First-principles data

r2SCAN+rVV10 with HSE06 band edges run on Cu3NbSe4(100) deposited on cubic CdS(100), coincidence cell 2 finished: valence-band offset (Cu3NbSe4 minus CdS) = 0.335 eV, conduction-band offset (Cu3NbSe4 minus CdS) = 0.373 eV
r2SCAN+rVV10 with HSE06 band edges run on CaMg2N2(0001) deposited on hexagonal CuI(10-10) finished: valence-band offset (CaMg2N2 minus CuI) = 0.329 eV, conduction-band offset (CaMg2N2 minus CuI) = 1.04 eV
r2SCAN+rVV10 with HSE06 band edges run on ferroelectric orthorhombic ZrO2(100) deposited on monoclinic HfZrO4(001) [ferroelectric hafnia (100)] finished: valence-band offset (ZrO2 minus HfZrO4) = 0.0587 eV, conduction-band offset (ZrO2 minus HfZrO4) = -0.160 eV
r2SCAN+rVV10 with HSE06 band edges run on SbI3(0001) deposited on Bi2Se3(0001) finished: valence-band offset (SbI3 minus Bi2Se3) = -0.496 eV, conduction-band offset (SbI3 minus Bi2Se3) = 1.47 eV
r2SCAN+rVV10 with HSE06 band edges run on Sr3GeO(010) deposited on Zr3GeO8(001) finished: valence-band offset (Sr3GeO minus Zr3GeO8) = 5.47 eV, conduction-band offset (Sr3GeO minus Zr3GeO8) = 0.411 eV
r2SCAN+rVV10 with HSE06 band edges run on AgCuS(110) deposited on SrO2(001), coincidence cell 2 finished: valence-band offset (AgCuS minus SrO2) = 2.05 eV, conduction-band offset (AgCuS minus SrO2) = -1.52 eV
r2SCAN+rVV10 with HSE06 band edges run on Cmce Bi2TeO6(110) on I-42d ZnCN2(100) finished: valence-band offset (Bi2TeO6 minus ZnCN2) = -0.872 eV, conduction-band offset (Bi2TeO6 minus ZnCN2) = -2.83 eV
r2SCAN+rVV10 with HSE06 band edges run on SrCl2(111) deposited on ZnTe(110) finished: valence-band offset (SrCl2 minus ZnTe) = -2.91 eV, conduction-band offset (SrCl2 minus ZnTe) = 1.70 eV
r2SCAN+rVV10 with HSE06 band edges run on GaSb(110) deposited on ZrCoBi(110), coincidence cell 2 finished: valence-band offset (GaSb minus ZrCoBi) = 0.526 eV, conduction-band offset (GaSb minus ZrCoBi) = -0.155 eV
r2SCAN+rVV10 with HSE06 band edges run on LaSeF(10-10) deposited on Si3Ge(210) [diamond structure (310)], coincidence cell 2 finished: valence-band offset (LaSeF minus Si3Ge) = -1.71 eV, conduction-band offset (LaSeF minus Si3Ge) = -0.0870 eV
r2SCAN+rVV10 with HSE06 band edges run on BeSe(110) deposited on Ba2TiO4(10-1) finished: valence-band offset (BeSe minus Ba2TiO4) = 1.75 eV, conduction-band offset (BeSe minus Ba2TiO4) = -0.684 eV
r2SCAN+rVV10 with HSE06 band edges run on ScNiSb(110) deposited on AlSb(110) finished: valence-band offset (ScNiSb minus AlSb) = 0.871 eV, conduction-band offset (ScNiSb minus AlSb) = -0.323 eV